Computed values

[r2SCAN meta-GGA] tetragonal Ba12Sr3Ca (P4/mmm, tetragonal): ΔH_f = -0.01 eV per atom
[r2SCAN meta-GGA] orthorhombic Fe4IrAl5 (Pmmm, orthorhombic): ΔH_f = -0.36 eV per atom
[r2SCAN meta-GGA] trigonal Sr6Pd2Zn (P-31m, trigonal): ΔH_f = -0.31 eV per atom
[r2SCAN meta-GGA] trigonal CsCr(SeO4)2 (P-3, trigonal): ΔH_f = -1.32 eV per atom
[r2SCAN+U] triclinic Fe3VSb2(PO4)6 (P1, triclinic): ΔH_f = -2.19 eV per atom
[r2SCAN meta-GGA] cubic ThHg2Cd (Fm-3m, cubic): ΔH_f = -0.30 eV per atom
[r2SCAN meta-GGA] tetragonal La2Pd4Ga3Sn (P-4m2, tetragonal): ΔH_f = -0.86 eV per atom
[r2SCAN meta-GGA] monoclinic La6Rh2In (C2/m, monoclinic): ΔH_f = -0.53 eV per atom
[r2SCAN meta-GGA] tetragonal LaZn6Ga2 (P4/mmm, tetragonal): ΔH_f = -0.29 eV per atom
[r2SCAN meta-GGA] L10 VIr (P4/mmm, tetragonal): ΔH_f = -0.56 eV per atom
[r2SCAN meta-GGA] tetragonal V3Pd12Al (P4/mmm, tetragonal): ΔH_f = -0.37 eV per atom
[r2SCAN+rVV10] orthorhombic Bi(SH)S (Pnma, orthorhombic): ΔH_f = -0.36 eV per atom
[r2SCAN meta-GGA] orthorhombic La2Pt9Al (Cmmm, orthorhombic): ΔH_f = -0.97 eV per atom
[r2SCAN meta-GGA] monoclinic Na2CeCu2S4 (C2/m, monoclinic): ΔH_f = -1.29 eV per atom
[r2SCAN meta-GGA] orthorhombic NbCrCo (Imma, orthorhombic): ΔH_f = 0.04 eV per atom
[r2SCAN+U] cubic Ca3Fe2Ge3O12 (Ia-3d, cubic): ΔH_f = -2.44 eV per atom